We ran r2SCAN+rVV10 on Tl4CeU3S12 (Im-3m) and found that its EFG tensor eigenvalue Vzz for Tl is 0.85 ×10²¹ V/m² and its ηQ(Tl) is 0.01.